First-principles data

When a nearest-neighbor Ti_In–Vac_O pair in c-indium sesquioxide (In site type: 6 × O at mean 2.19 Å, spin polarization 1 μB at q = +2 and 0 μB at q = +1, metastable minimum used for q = +1) is calculated with HISS (remark: a lower state was found; one charge is never the lowest (negative U); the pair isn't bound at some charges; such values missed their lab check), the vertical electron photoionization energy of the defect in charge state +1 is 1.21 eV.
We ran HSE06 on r2SCAN geometries on a Zn atom (bonded to 5 O; to 4 O without the defect; 3.75 Å from the defect) at an O vacancy holding two H (charge 0; as two H on metals; the missing O was bonded to 1 Ga and 2 Zn; nearest metals Ga at 1.9 Å, Zn at 1.9 Å, Zn at 2.1 Å, Zn at 3.1 Å and Ga at 3.3 Å) in amorphous 1:1:2 indium-gallium-zinc oxide (remark: such values missed their lab check; a learned potential made the glass) and found that its C_Q(⁶⁷Zn) is 13.6 MHz.
When gaseous AsMe2(NEtMe) (name: (ethylmethylamino)dimethylarsine) is calculated with ωB97X-D3(BJ), the smallest arsenic–carbon internuclear separation (central atom to ligand) is 1.952 Å, the center-to-ligand d_max(As–C) is 1.962 Å, the As-N internuclear distance is 1.847 Å, the ∠C–As–C is 96 °, the smallest C–As–N valence angle is 99 ° and the largest carbon–arsenic–nitrogen bond angle is 102 °.
We ran hybrid DFT (HSE06) on V_O with added H near the a-ZrO2/a-Al2O3 interface (a-Al2O3 side of interface 1, d = 1.9 Å) (remark: one site in one model; the passivant doesn't stay bonded at the defect) and found that its net spin moment of the cell at charge +3 is 0.00 Bohr magnetons, its minimum bond length at the H atom (H–O bond), charge state +3 is 1.005 Å and its IAO charge of the H atom, charge state +3 is 0.39 e.
We ran r2SCAN on HSE06 geometries on a nearest-neighbor Ge_Zr–Si_Zr pair in baddeleyite (zirconium oxide) (charge +1, spin 1/2, about C1 symmetry, nucleus: O with 3 Zr at 2.03 to 2.21 Å, 2.79 Å from the atom with the most spin) (remark: in a test radical the isotropic part was over 25% off the all-electron value) and found that its Fermi contact hyperfine coupling a_iso of ¹⁷O is -6.20 MHz and its electron–nuclear dipolar coupling constant T for ¹⁷O (A∥ = A_iso + 2T) is -5.40 MHz.
We ran r2SCAN-D4/SMD//B3LYP-D4 with 12 explicit outer waters on [Ce(H2O)8]³⁺(aq) + C6H4NO2⁻(aq) ⇌ [Ce(C6H4NO2)(H2O)7]²⁺(aq) + H2O (ligand, in any protonation state: picolinate) (remark: the same calculation in ωB97M-V/SMD missed its lab check; the method's mean absolute error on like measurements is 2.9 log units; Ce's f orbital was held fixed, which can move it by several kJ/mol) and found that its log K for binding at 25 °C is 5.9.
When an In atom (with a share of the trapped electrons; neighbours O at 2.13, 2.17, 2.24 and 2.40 Å; nearest metal Ga at 2.99 Å; 4.08 Å from the defect) at interstitial H (charge -1; as a hydroxyl; nearest metals In at 2.4 Å, In at 2.5 Å, In at 2.5 Å, In at 2.9 Å and Ga at 3.2 Å) in amorphous ternary oxide containing indium and gallium in a mole ratio of 2 to 1 is calculated with LAK ΔSCF on r2SCAN geometries (remark: not checked against measurements; a learned potential made the glass; it may ionize in a larger cell; metals trap two of the electrons, and in HSE06 such forms are almost never as stable as charge +1; includes a lasting rearrangement of the glass; without the cell's charged background, about 0.2 eV higher per unit of positive charge), the ΔE_B(In 3d) with respect to the pristine-film In average is -0.89 eV.
When a T-phase (P42/nmc) Hf0.5Zr0.5O2 (110) film with 6 layers of metal ions and vacuum on both sides (Miller indices referred to a 3.6 × 3.6 × 5.2 Å cell, alternating Hf and Zr planes, 2 NH3 adsorbed per 26 Å² cell on each surface) is calculated with HSE06 on r2SCAN+rVV10 geometries (remark: not checked against measurements; the bare film is only metastable; it may have no barrier to the lower form; only metastable), the adsorption energy per NH3 relative to the bare film (negative if favorable) is -0.639 eV.
When an ordered monolayer of the phosphonic acid C12H27O3P (R-PO(OH)2 → RPO3* + H2, R = dodecyl) on bare Ir(111) is calculated with optB88-vdW on rev-vdW-DF2 geometries (remark: not checked against measurements; a thicker slab probably binds a little more strongly; a small difference, which magnifies errors), the reaction energy ΔE_r per molecule inserted into the monolayer (from 3.93 to 4.49 molecules/nm², negative if downhill) is -2.7 eV and the reaction energy ΔE_r per molecule inserted into the monolayer (from 4.49 to 5.24 molecules/nm², negative if downhill) is -1.8 eV.
When a free-standing (110) film of 4 cation layers cut from rutile (P42/mnm) TiO2 (2×1 cell, with 1 × (O replaced by 2 Cl) on each face per 38 Å² cell) is calculated with r2SCAN+rVV10 (remark: not checked against measurements), the average bond length in cation layer 1 from the surface (averaged over both surfaces) is 1.981 Å and the average bond length in cation layer 2 from the surface (averaged over both surfaces) is 1.948 Å.
We ran DFT (r2SCAN) on C on Ge's site next to a vacancy of Ge in diamond-cubic Ge [Fd-3m] (at the measured lattice, charge -2, C3v symmetry, local vibrational mode: the only one, 2-fold degenerate) and found that its wave number within the harmonic approximation is 637 cm-1, its ω_harm (64-site cell, 1 k-point) is 606 cm-1 and its harmonic frequency with ¹³C substituted for ¹²C at the defect C atom is 614 cm-1.
When a single Mo adatom on Ta(100) is calculated with transition-state theory on PBEsol with r2SCAN+rVV10's prefactor (remark: the same calculation in r2SCAN+rVV10 missed its lab check on barriers), the per-path rate constant for hopping in the lowest-barrier direction at 25 °C is 7.9e-12 s⁻¹, the per-path rate constant for hopping in the lowest-barrier direction at 100 °C is 4.5e-07 s⁻¹, the per-path rate constant for hopping in the lowest-barrier direction at 250 °C is 0.12 s⁻¹ and the per-path rate constant for hopping in the lowest-barrier direction at 400 °C is 120 s⁻¹.
We ran r2SCAN molecular dynamics on the recoil ejection of SiCl from the surface of Si0.5Ge0.5(100)-(2 × 1) with singly H-capped dimer atoms and 3.3 × 10¹⁴ cm⁻² of H replaced by Cl (outward normal recoil of the whole SiCl group, 2 Si-Si and 1 Si-Ge bonds to the surface, Si 2.00 Å below the highest atom, 1.22 nm² cell at 0 K) (remark: not checked against measurements) and found that its estimated asymptotic outward kinetic energy of SiCl for an initial recoil energy of 9.558 eV is 0.78 eV.
When the reaction InMe3 → InMe2* + Me* (dissociative adsorption) on bare (10-10) surface of wurtzite ZnO (lateral cell area of 1.34 nm²) is calculated with HSE06-D3(BJ)//r2SCAN+rVV10 (remark: not checked against measurements), the adsorption energy prior to reaction, negative for binding is -1.94 eV and the reaction energy with the separated reactants as the zero of energy, to the product is -1.94 eV.
We ran DFT (r2SCAN) on a Ga atom (bonded to 4 O; to 5 O without the defect; 2.54 Å from the defect) at an O vacancy with one H 2.3 Å away (charge -1; as H on metal; the missing O was bonded to 1 In, 2 Ga and 1 Zn; the metals nearest to the vacant site are Ga at 1.6 Å, In at 1.7 Å, Ga at 2.5 Å, Zn at 2.6 Å and In at 3.7 Å) in amorphous 1:2:1 indium-gallium-zinc oxide (remark: such values missed their lab check; a learned potential made the glass; metals trap two of the electrons, and in HSE06 such forms are almost never as stable as charge +1) and found that its ⁷¹Ga quadrupolar coupling constant C_Q is -22.7 MHz and its electric field gradient asymmetry parameter is 0.32.
We ran HISS on W_Hf near the interface of monolayer WSe2 capped with amorphous HfO2 (a-HfO2 side, 2.7 Å from interface 1, site with 7 O nearest neighbors) (remark: one site in one model; one charge is only metastable; includes a wider rearrangement of the stack; not converged with the cell's size; the same calculation in HSE06 missed its lab check) and found that its thermodynamic charge transition level ε(0/-1) relative to the valence band maximum of monolayer WSe2 is 2.32 eV.